Calculated properties

LAK on r2SCAN geometries gives an O atom (bonded to 2 In and 1 Ga; 3.31 Å from the defect) at interstitial H (charge -1; as a hydroxyl; nearest metals Ga at 2.4 Å, In at 2.4 Å, Ga at 2.4 Å, In at 2.7 Å and Ga at 2.7 Å) in amorphous In-Ga oxide (In:Ga = 2:1) (remark: such values missed their lab check; a learned potential made the glass; the structure isn't a minimum in HSE06; metals trap two of the electrons, and in HSE06 such forms are almost never as stable as charge +1) a ¹⁷O quadrupole coupling C_Q (eQV_zz/h) of 3.23 MHz.
DFT-r2SCAN gives an O atom (bonded to 2 In and 2 Zn; to 2 In and 1 Zn without the defect; 3.82 Å from the defect) at interstitial H (charge -1; as a hydroxyl; nearest metals Ga at 2.4 Å, Ga at 2.5 Å, Zn at 2.6 Å, Zn at 2.7 Å and In at 2.8 Å) in amorphous InGaZnO_x (In/Ga/Zn molar ratio 1/3/2) (remark: such values missed their lab check; a learned potential made the glass; metals trap two of the electrons, and in HSE06 such forms are almost never as stable as charge +1) a ¹⁷O quadrupole coupling C_Q (eQV_zz/h) of 3.82 MHz and a ηQ of 0.61.
DFT-r2SCAN predicts that an O atom (bonded to 1 In, 1 Ga and 1 Zn; 3.12 Å from the defect) at an O vacancy holding one H (charge +1; as H on metal; the missing O was bonded to 1 In and 3 Zn; nearest metals Zn at 1.9 Å, Zn at 1.9 Å, Zn at 1.9 Å, In at 2.4 Å and Zn at 3.4 Å) in amorphous InGaZnO_x (In/Ga/Zn molar ratio 1/1/4) (remark: such values missed their lab check; a learned potential made the glass) has a ¹⁷O quadrupole coupling C_Q (eQV_zz/h) of 5.18 MHz and a ηQ of 0.38.
DFT-r2SCAN gives an O atom (bonded to 1 In and 2 Ga at 1.85 to 2.27 Å) in amorphous InGaZnO_x (In/Ga/Zn molar ratio 2/2/1) (defect-free, quenched sample 5) (remark: such values missed their lab check; a learned potential made the glass) a ¹⁷O quadrupole coupling C_Q (eQV_zz/h) of 5.35 MHz and a ηQ of 0.20.
r2SCAN with semicore states predicts that an O atom (bonded to 2 Ga and 1 Zn at 1.83 to 1.97 Å) in a-InGaZnO4 (cooling rate 270 K/ps) (defect-free, quenched sample 4) (remark: such values missed their lab check; a learned potential made the glass) has a ¹⁷O quadrupole coupling C_Q (eQV_zz/h) of 5.98 MHz.
DFT-r2SCAN gives an O atom (bonded to 1 Ga and 2 Zn at 1.80 to 1.96 Å) in amorphous gallium-zinc oxide (1:2 Ga:Zn) (defect-free, quenched sample 2) (remark: such values missed their lab check; a learned potential made the glass) a ¹⁷O quadrupole coupling C_Q (eQV_zz/h) of 5.68 MHz and a ηQ of 0.66.
LAK on r2SCAN geometries gives an O atom (bonded to 4 In; 2.47 Å from the defect) at interstitial H (charge -1; as H on metal; nearest metals In at 1.8 Å, In at 2.1 Å, Zn at 2.3 Å, In at 3.2 Å and In at 3.3 Å) in amorphous InGaZnO_x (In/Ga/Zn molar ratio 5/1/3) (remark: such values missed their lab check; a learned potential made the glass; usually not the lowest form at this charge; includes a lasting rearrangement of the glass) a ¹⁷O quadrupole coupling C_Q (eQV_zz/h) of 3.42 MHz.
LAK on r2SCAN geometries predicts that an O atom (bonded to 2 In and 1 Ga at 1.82 to 2.21 Å) in amorphous indium-gallium oxide (1:1 In:Ga) (defect-free, quenched sample 2) (remark: such values missed their lab check; a learned potential made the glass) has a ¹⁷O quadrupole coupling C_Q (eQV_zz/h) of 3.75 MHz.
LAK on r2SCAN geometries predicts that an O atom (bonded to 2 In and 2 Zn; 2.71 Å from the defect) at interstitial H (charge -1; as a hydroxyl; nearest metals Zn at 2.3 Å, Zn at 2.4 Å, Zn at 2.4 Å, Zn at 2.5 Å and In at 2.8 Å) in amorphous indium-zinc oxide (1:5 In:Zn) (remark: such values missed their lab check; a learned potential made the glass; it may ionize in a larger cell; metals trap two of the electrons, and in HSE06 such forms are almost never as stable as charge +1) has a ¹⁷O quadrupole coupling C_Q (eQV_zz/h) of -1.73 MHz.
DFT-r2SCAN predicts that an O atom (bonded to 2 In, 1 Ga and 1 Zn at 1.88 to 2.32 Å) in amorphous InGaZnO_x (In/Ga/Zn molar ratio 2/1/2) (defect-free, quenched sample 3) (remark: such values missed their lab check; a learned potential made the glass) has a ¹⁷O quadrupole coupling C_Q (eQV_zz/h) of 3.12 MHz and a ηQ of 0.89.
LAK on r2SCAN geometries gives an O atom (of a hydroxyl; neighbours In at 2.15 Å (which has 5 O), In at 2.19 Å (5 O); H at 0.982 Å; 0.98 Å from the defect) at interstitial H (charge -1; as a hydroxyl; nearest metals In at 2.7 Å, In at 2.7 Å, In at 2.7 Å, Ga at 2.8 Å and In at 3.2 Å) in amorphous indium-gallium oxide (3:1 In:Ga) (remark: such values missed their lab check; a learned potential made the glass; metals trap two of the electrons, and in HSE06 such forms are almost never as stable as charge +1; includes a lasting rearrangement of the glass) a ¹⁷O quadrupole coupling C_Q (eQV_zz/h) of -6.02 MHz and a ηQ of 0.23.
r2SCAN with semicore states gives an O atom (bonded to 1 In and 2 Zn at 1.87 to 2.06 Å) in amorphous In-Ga-Zn oxide (In:Ga:Zn = 2:1:1) (defect-free, quenched sample 5) (remark: such values missed their lab check; a learned potential made the glass) a ¹⁷O quadrupole coupling C_Q (eQV_zz/h) of 5.11 MHz.
HSE06 on r2SCAN geometries gives an O atom (bonded to 3 In; 3.94 Å from the defect) at an O vacancy holding one H (charge -1; as H on metal; the missing O was bonded to 3 In; nearest metals In at 2.0 Å, In at 2.0 Å, In at 2.2 Å, In at 3.3 Å and In at 3.8 Å) in amorphous indium-zinc oxide (2:1 In:Zn) (remark: such values missed their lab check; a learned potential made the glass; the structure isn't a minimum in HSE06; it may ionize in a larger cell; metals trap two of the electrons, and in HSE06 such forms are almost never as stable as charge +1; includes a lasting rearrangement of the glass) a ¹⁷O quadrupole coupling C_Q (eQV_zz/h) of 4.87 MHz.
HSE06 on r2SCAN geometries gives an O atom (bonded to 1 In and 3 Zn; 2.56 Å from the defect) at interstitial H (charge -1; as H on metal; nearest metals Zn at 1.8 Å, In at 1.9 Å, Zn at 2.0 Å, Zn at 3.0 Å and In at 3.1 Å) in amorphous indium-zinc oxide (1:1 In:Zn) (remark: such values missed their lab check; a learned potential made the glass; it may ionize in a larger cell; usually not the lowest form at this charge; the sign means little, as η is near 1) a ¹⁷O quadrupole coupling C_Q (eQV_zz/h) of -1.86 MHz.
DFT-r2SCAN gives an O atom (bonded to 3 In and 1 Zn; 3.22 Å from the defect) at an O vacancy holding one H (charge +1; as H on metal; the missing O was bonded to 2 In, 1 Ga and 1 Zn; nearest metals In at 2.1 Å, Ga at 2.1 Å, In at 2.2 Å, Zn at 2.4 Å and Zn at 3.4 Å) in amorphous InGaZnO_x (In/Ga/Zn molar ratio 4/1/1) (remark: such values missed their lab check; a learned potential made the glass) a ¹⁷O quadrupole coupling C_Q (eQV_zz/h) of -3.40 MHz and a ηQ of 0.79.
HSE06 on r2SCAN geometries gives an O atom (bonded to 2 Ga and 2 Zn; 3.64 Å from the defect) at an O vacancy holding one H (charge -1; as H on metal; the missing O was bonded to 1 In and 2 Zn; nearest metals Zn at 1.6 Å, Zn at 1.9 Å, In at 2.0 Å, Zn at 3.0 Å and Zn at 3.1 Å) in amorphous InGaZnO_x (In/Ga/Zn molar ratio 1/1/2) (remark: such values missed their lab check; a learned potential made the glass; it may ionize in a larger cell; metals trap two of the electrons, and in HSE06 such forms are almost never as stable as charge +1) a ¹⁷O quadrupole coupling C_Q (eQV_zz/h) of 5.15 MHz.
DFT-r2SCAN predicts that an O atom (bonded to 2 In, 1 Ga and 1 Zn; to 1 In, 1 Ga and 2 Zn without the defect; 2.68 Å from the defect) at interstitial H (charge -1; as H on metal; nearest metals Ga at 1.6 Å, Zn at 2.1 Å, In at 3.1 Å, Zn at 3.2 Å and In at 3.3 Å) in amorphous InGaZnO_x (In/Ga/Zn molar ratio 3/1/2) (remark: such values missed their lab check; a learned potential made the glass; usually not the lowest form at this charge; includes a lasting rearrangement of the glass) has a ¹⁷O quadrupole coupling C_Q (eQV_zz/h) of 2.03 MHz and a ηQ of 0.37.
HSE06 on r2SCAN geometries predicts that an O atom (bonded to 3 In and 1 Zn; 2.54 Å from the defect) at interstitial H (charge -1; as H on metal; nearest metals Zn at 1.6 Å, Zn at 1.7 Å, In at 2.7 Å, Zn at 2.7 Å and In at 2.8 Å) in amorphous In-Zn oxide (In:Zn = 1:3) (remark: such values missed their lab check; a learned potential made the glass; usually not the lowest form at this charge) has a ¹⁷O quadrupole coupling C_Q (eQV_zz/h) of -1.72 MHz.
DFT-r2SCAN gives an O atom (bonded to 2 In and 2 Ga; 3.05 Å from the defect) at an O vacancy holding two H (charge +2; as one H on metal and a hydroxyl; the missing O was bonded to 1 In and 2 Ga; nearest metals Ga at 2.0 Å, In at 2.0 Å, Ga at 2.5 Å, Zn at 3.5 Å and Ga at 3.5 Å) in amorphous InGaZnO_x (In/Ga/Zn molar ratio 2/3/1) (remark: such values missed their lab check; a learned potential made the glass) a ¹⁷O quadrupole coupling C_Q (eQV_zz/h) of 2.71 MHz and a ηQ of 0.45.
LAK on r2SCAN geometries gives an O atom (bonded to 3 In and 1 Zn; 3.03 Å from the defect) at an O vacancy holding one H (charge +1; as H on metal; the missing O was bonded to 2 In, 1 Ga and 1 Zn; nearest metals Ga at 1.9 Å, In at 2.4 Å, In at 2.5 Å, Zn at 2.6 Å and In at 3.4 Å) in amorphous InGaZnO_x (In/Ga/Zn molar ratio 3/1/1) (remark: such values missed their lab check; a learned potential made the glass) a ¹⁷O quadrupole coupling C_Q (eQV_zz/h) of -2.27 MHz.
HSE06 on r2SCAN geometries predicts that an O atom (bonded to 3 In and 1 Ga at 2.03 to 2.26 Å) in amorphous In-Ga oxide (In:Ga = 1:2) (defect-free, quenched sample 2) (remark: such values missed their lab check; a learned potential made the glass) has a ¹⁷O quadrupole coupling C_Q (eQV_zz/h) of 2.19 MHz.
DFT-r2SCAN gives an O atom (bonded to 3 In and 1 Zn; 2.80 Å from the defect) at an O vacancy holding two H (charge 0; as two H on metals; the missing O was bonded to 4 In; nearest metals In at 2.3 Å, In at 2.6 Å, In at 2.6 Å, In at 2.8 Å and Zn at 3.0 Å) in amorphous indium-zinc oxide (1:2 In:Zn) (remark: such values missed their lab check; a learned potential made the glass) a ¹⁷O quadrupole coupling C_Q (eQV_zz/h) of 2.35 MHz and a ηQ of 0.44.
LAK on r2SCAN geometries gives an O atom (bonded to 1 Ga and 2 Zn; 3.96 Å from the defect) at interstitial H (charge +1; as a hydroxyl; nearest metals Ga at 2.2 Å, Zn at 2.4 Å, Zn at 2.5 Å, Zn at 2.6 Å and Ga at 2.7 Å) in amorphous gallium-zinc oxide (1:1 Ga:Zn) (remark: such values missed their lab check; a learned potential made the glass) a ¹⁷O quadrupole coupling C_Q (eQV_zz/h) of 4.08 MHz.
HSE06 on r2SCAN geometries gives an O atom (of a hydroxyl; neighbours In at 2.10 Å (which has 4 O), In at 2.26 Å (6 O); H at 0.979 Å; 0.98 Å from the defect) at interstitial H (charge +1; as a hydroxyl; nearest metals Zn at 2.5 Å, Zn at 2.6 Å, In at 2.6 Å, In at 2.6 Å and In at 2.8 Å) in amorphous In-Ga-Zn oxide (In:Ga:Zn = 5:1:6) (remark: such values missed their lab check; a learned potential made the glass; the sign means little, as η is near 1) a ¹⁷O quadrupole coupling C_Q (eQV_zz/h) of 6.57 MHz and a ηQ of 0.84.
HSE06 on r2SCAN geometries gives an O atom (bonded to 3 Ga; 3.87 Å from the defect) at interstitial H (charge -1; as a hydroxyl; nearest metals Ga at 2.3 Å, Zn at 2.5 Å, Ga at 2.6 Å, In at 2.8 Å and In at 2.8 Å) in amorphous InGaZnO_x (In/Ga/Zn molar ratio 3/2/1) (remark: such values missed their lab check; a learned potential made the glass; metals trap two of the electrons, and in HSE06 such forms are almost never as stable as charge +1; includes a lasting rearrangement of the glass) a ¹⁷O quadrupole coupling C_Q (eQV_zz/h) of 4.77 MHz.
LAK on r2SCAN geometries predicts that an O atom (bonded to 4 In at 2.08 to 2.19 Å) in amorphous InGaZnO_x (In/Ga/Zn molar ratio 4/2/3) (defect-free, quenched sample 2) (remark: such values missed their lab check; a learned potential made the glass) has a ¹⁷O quadrupole coupling C_Q (eQV_zz/h) of 1.05 MHz.
r2SCAN with semicore states predicts that an O atom (bonded to 3 Ga at 1.85 to 1.92 Å) (the lower in coupling of 2 such) in a-Ga2O3 (defect-free, quenched sample 2) (remark: such values missed their lab check; a learned potential made the glass) has a ¹⁷O quadrupole coupling C_Q (eQV_zz/h) of 5.64 MHz.
HSE06 on r2SCAN geometries gives an O atom (bonded to 2 In and 1 Ga; 1.91 Å from the defect) at interstitial H (charge +1; as a hydroxyl; nearest metals In at 2.5 Å, In at 2.7 Å, Ga at 2.7 Å, In at 2.8 Å and In at 2.9 Å) in amorphous InGaZnO_x (In/Ga/Zn molar ratio 10/1/1) (remark: such values missed their lab check; a learned potential made the glass; includes a lasting rearrangement of the glass) a ¹⁷O quadrupole coupling C_Q (eQV_zz/h) of 5.07 MHz.